{"compound": "gaseous CHBrI", "system": "name: bromoiodomethyl radical", "method": "ωB97M-V without VV10//ωB97X-D3(BJ)", "dipole moment [D]": 0.60}
{"compound": "Ne + Bi system (two neutral atoms in free space)", "system": "lowest electronic state found, positive when Bi carries the partial positive charge", "method": "scalar-relativistic r²SCAN", "dipole moment (0.25 Å apart) [D]": -5.23, "dipole moment (0.3 Å apart) [D]": -2.57, "dipole moment (0.35 Å apart) [D]": -1.98, "dipole moment (0.4 Å apart) [D]": -1.82, "dipole moment (0.45 Å apart) [D]": -0.63, "dipole moment (0.5 Å apart) [D]": 0.71}
{"compound": "Cu + Mo system (two neutral atoms in free space)", "system": "lowest electronic state found, positive when Mo carries the partial positive charge", "method": "scalar-relativistic r²SCAN", "dipole moment (0.3 Å apart) [D]": -0.28, "dipole moment (0.35 Å apart) [D]": -0.20, "dipole moment (0.4 Å apart) [D]": 0.78, "dipole moment (0.45 Å apart) [D]": 0.95, "dipole moment (0.5 Å apart) [D]": 1.34, "dipole moment (0.6 Å apart) [D]": 3.62}
{"compound": "gaseous MgCp2(PH3)", "method": "PBE0-D3(BJ)", "dipole moment [D]": 0.87, "HOMO energy [eV]": -6.43, "calculated HOMO-LUMO gap [eV]": 6.10, "zero-point energy [kJ/mol]": 505.3, "standard entropy at 298 K [J/(mol K)]": 517, "harmonic wavenumber of the strongest infrared band [cm-1]": 798}
{"compound": "gaseous Ti(C11H19O4)2(NMe2)2 (C11H19O4 has SMILES CC(C)(C)OC(=O)C=C([O-])OC(C)(C)C)", "system": "from the crystal with space group P-1, 4 formula units per primitive cell", "method": "rev-vdW-DF2", "dipole moment [D]": 0.58, "mean Ti-O bond length [Å]": 2.056, "mean Ti-N bond length [Å]": 1.937}
{"compound": "gaseous GaBr3(OMe2)", "method": "PBE0-D3(BJ)", "dipole moment [D]": 5.42, "HOMO energy [eV]": -8.01, "calculated HOMO-LUMO gap [eV]": 6.68, "zero-point energy [kJ/mol]": 223.8, "standard entropy at 298 K [J/(mol K)]": 466, "harmonic wavenumber of the strongest infrared band [cm-1]": 920}
{"compound": "Be + Hf system (two neutral atoms in free space)", "system": "lowest electronic state found, positive when Hf carries the partial positive charge", "method": "scalar-relativistic r²SCAN", "dipole moment (0.45 Å apart) [D]": 0.78, "dipole moment (0.5 Å apart) [D]": 1.00, "dipole moment (0.6 Å apart) [D]": 1.60, "dipole moment (0.7 Å apart) [D]": 2.26, "dipole moment (0.8 Å apart) [D]": 2.79, "dipole moment (0.9 Å apart) [D]": 3.15}
{"compound": "gaseous CaBr2", "system": "name: calcium dibromide", "method": "ωB97M-V without VV10//ωB97X-D3(BJ)", "dipole moment [D]": 0.00}
{"compound": "gaseous IrBr2", "system": "name: iridium dibromide", "method": "ωB97M-V without VV10//ωB97X-D3(BJ)", "dipole moment [D]": 0.00}
{"compound": "gaseous BH2(vinyl)", "system": "name: vinylborane", "method": "ωB97M-V without VV10//ωB97X-D3(BJ)", "dipole moment [D]": 1.25}
{"compound": "gaseous CoH(CO)3", "method": "ωB97X-D3(BJ)", "dipole moment [D]": 0.45}
{"compound": "Mn + Nb system (two neutral atoms in free space)", "system": "lowest electronic state found, positive when Nb carries the partial positive charge", "method": "scalar-relativistic r²SCAN", "dipole moment (0.25 Å apart) [D]": 5.68, "dipole moment (0.3 Å apart) [D]": 3.43, "dipole moment (0.35 Å apart) [D]": 2.81, "dipole moment (0.4 Å apart) [D]": 1.60, "dipole moment (0.45 Å apart) [D]": -0.09, "dipole moment (0.5 Å apart) [D]": -1.02}
{"compound": "gaseous SiH2Et", "system": "name: ethyldihydridosilicon", "method": "ωB97M-V without VV10//ωB97X-D3(BJ)", "dipole moment [D]": 0.99}
{"compound": "gaseous Hf(SH)", "system": "name: (sulfanyl)hafnium", "method": "ωB97M-V without VV10//ωB97X-D3(BJ)", "dipole moment [D]": 1.90}
{"compound": "gaseous MoMe5", "method": "PBE0-D3(BJ)", "dipole moment [D]": 1.32, "HOMO energy [eV]": -5.66, "calculated HOMO-LUMO gap [eV]": 4.33, "zero-point energy [kJ/mol]": 464.7, "standard entropy at 298 K [J/(mol K)]": 448, "harmonic wavenumber of the strongest infrared band [cm-1]": 3099}
{"compound": "gaseous Mg(iPr-amd)", "system": "name: (N,N'-diisopropylacetamidinato)magnesium", "method": "ωB97M-V without VV10//ωB97X-D3(BJ)", "dipole moment [D]": 2.47}
{"compound": "H + Pt system (two neutral atoms in free space)", "system": "lowest electronic state found, positive when Pt carries the partial positive charge", "method": "scalar-relativistic r²SCAN", "dipole moment (0.7 Å apart) [D]": 0.58, "dipole moment (0.8 Å apart) [D]": 0.66, "dipole moment (0.9 Å apart) [D]": 0.75, "dipole moment (1 Å apart) [D]": 0.83, "dipole moment (1.1 Å apart) [D]": 0.91, "dipole moment (1.2 Å apart) [D]": 0.97}
{"compound": "gaseous Co(tfac)3", "system": "tfac: trifluoroacetylacetonato", "method": "PBE0-D3(BJ)", "dipole moment [D]": 3.73, "HOMO energy [eV]": -7.25, "calculated HOMO-LUMO gap [eV]": 5.09, "zero-point energy [kJ/mol]": 720.7, "standard entropy at 298 K [J/(mol K)]": 813, "harmonic wavenumber of the strongest infrared band [cm-1]": 1681}
{"compound": "gaseous Mo(nPr)F5", "method": "PBE0-D3(BJ)", "dipole moment [D]": 3.24, "HOMO energy [eV]": -8.92, "calculated HOMO-LUMO gap [eV]": 4.39, "zero-point energy [kJ/mol]": 279.9, "standard entropy at 298 K [J/(mol K)]": 444, "harmonic wavenumber of the strongest infrared band [cm-1]": 726}
{"compound": "Na + Ag system (two neutral atoms in free space)", "system": "lowest electronic state found, positive when Ag carries the partial positive charge", "method": "scalar-relativistic r²SCAN", "dipole moment (0.5 Å apart) [D]": 0.45, "dipole moment (0.6 Å apart) [D]": -0.22, "dipole moment (0.7 Å apart) [D]": -0.83, "dipole moment (0.8 Å apart) [D]": -0.68, "dipole moment (0.9 Å apart) [D]": -0.48, "dipole moment (1 Å apart) [D]": -1.68}
{"compound": "gaseous CH3N(CH3)SiH2SiHCl2", "method": "ωB97X-D3(BJ)", "dipole moment [D]": 1.68}
{"compound": "gaseous In2(C7H17N2O)2(Me)4 (C7H17N2O has SMILES CN(C)CC([O-])CN(C)C)", "system": "from the crystal with space group P-1, 1 formula unit per primitive cell, an ordered model of a disordered crystal", "method": "rev-vdW-DF2", "dipole moment [D]": 0.00, "lowest harmonic wavenumber [cm-1]": 9, "mean In-O bond length [Å]": 2.234, "mean In-C bond length [Å]": 2.173}
{"compound": "gaseous InMe3(SMe2)", "system": "name: (dimethyl sulfide)trimethylindium", "method": "ωB97M-V without VV10//ωB97X-D3(BJ)", "dipole moment [D]": 3.60}
{"compound": "gaseous SiMe2(NC4H8)", "system": "name: dimethyl(pyrrolidino)silicon", "method": "ωB97M-V without VV10//ωB97X-D3(BJ)", "dipole moment [D]": 1.15}
{"compound": "gaseous Ti(C11H21Si2)(C5H4SiMe3)Cl2 (C11H21Si2 has SMILES C[Si](C)(C)c1cc[c-]([Si](C)(C)C)c1, C5H4SiMe3 has SMILES C[Si](C)(C)c1cc[cH-]c1)", "system": "from the crystal with space group P21/c, 4 formula units per primitive cell", "method": "rev-vdW-DF2", "dipole moment [D]": 4.28, "mean Ti-Cl bond length [Å]": 2.340, "mean Ti-C bond length [Å]": 2.409}
{"compound": "gaseous [WEt5]2", "method": "PBE0-D3(BJ)", "remark": "a ground state's spin is unsure", "dipole moment [D]": 0.19, "HOMO energy [eV]": -4.95, "calculated HOMO-LUMO gap [eV]": 3.69, "zero-point energy [kJ/mol]": 1706.2, "standard entropy at 298 K [J/(mol K)]": 910, "harmonic wavenumber of the strongest infrared band [cm-1]": 3028}
{"compound": "gaseous Si(CH3)3(OCH2)", "method": "ωB97X-D3(BJ)", "dipole moment [D]": 1.36}
{"compound": "an isolated pair of neutral Sc and Ti atoms", "system": "lowest electronic state found, positive if the Ti end is positive", "method": "scalar-relativistic r²SCAN", "dipole moment (1.8 Å apart) [D]": -1.53, "dipole moment (2 Å apart) [D]": 0.31}
{"compound": "gaseous MoCl5", "method": "ωB97X-D3(BJ)", "dipole moment [D]": 1.23}
{"compound": "gaseous TiMeF", "system": "name: fluoro(methyl)titanium", "method": "ωB97M-V without VV10//ωB97X-D3(BJ)", "dipole moment [D]": 2.63}
{"compound": "gaseous Si(NMe2)2(OMe)", "system": "name: bis(dimethylamido)(methoxo)silicon", "method": "ωB97M-V without VV10//ωB97X-D3(BJ)", "dipole moment [D]": 0.96}
{"compound": "gaseous BMe(OEt)", "system": "name: ethoxo(methyl)boron", "method": "ωB97M-V without VV10//ωB97X-D3(BJ)", "dipole moment [D]": 1.18}